Computed values

* amorphous Si51Al38P11 oxide: r2SCAN+rVV10 (remark: a learned potential made the glass; this method failed its lab check; its conductivities tend to be low) Allen-Feldman thermal conductivity at 300 K 0.959 W/(m K), thermal diffusivity at 300 K 0.505 mm²/s
* melt-quenched amorphous As22Sb38Te40 (at.%): r2SCAN+rVV10 (remark: a learned potential made the glass; its conductivities tend to be high) Cahill-Pohl minimum thermal conductivity at 300 K 0.26 W/(m K), Cahill-Pohl minimum thermal conductivity at high temperature 0.26 W/(m K), longitudinal speed of sound 2.33 km/s, transverse speed of sound 1.22 km/s
* melt-quenched amorphous HfO2–Nb2O5 (78.8 mol% HfO2, 21.2 mol% Nb2O5): r2SCAN+rVV10 (remark: a learned potential made the glass) mean Born charge (Hf) 5.25 e, mean Born charge (Nb) 5.90 e, mean Born charge (O) -2.52 e
* melt-quenched amorphous TiO2–Ta2O5 (81 mol% TiO2, 19 mol% Ta2O5): r2SCAN with HSE06's shift (remark: a learned potential made the glass) calculated Tauc gap 4.073 eV, refractive index at 633 nm 2.337
* melt-quenched amorphous MgO–SiO2 (59 mol% MgO, 41 mol% SiO2): HSE06 (remark: a learned potential made the glass) calculated gap with tail states 5.413 eV
* melt-quenched amorphous Ta2O5–SiO2–HfO2–Al2O3 (40 mol% Ta2O5, 26.7 mol% SiO2, 25.2 mol% HfO2, 8.1 mol% Al2O3): r2SCAN+rVV10 (remark: a learned potential made the glass) Cahill-Pohl minimum thermal conductivity at 300 K 0.81 W/(m K), Cahill-Pohl minimum thermal conductivity at high temperature 0.87 W/(m K), longitudinal speed of sound 4.27 km/s, transverse speed of sound 2.33 km/s
* melt-quenched amorphous HfO2–Al2O3–Y2O3–Ta2O5 (49.6 mol% HfO2, 22.6 mol% Al2O3, 18 mol% Y2O3, 9.8 mol% Ta2O5): r2SCAN+rVV10 (remark: a learned potential made the glass) harmonic heat capacity (100 K) 0.142 J/(g K), harmonic heat capacity (150 K) 0.219 J/(g K), harmonic heat capacity (200 K) 0.280 J/(g K), harmonic heat capacity (250 K) 0.328 J/(g K), harmonic heat capacity (300 K) 0.363 J/(g K), harmonic heat capacity (400 K) 0.409 J/(g K)
* melt-quenched amorphous Si0.64Mg0.26Sc0.1O1.36N0.22: r2SCAN (remark: a learned potential made the glass) formation energy -2.684 eV/atom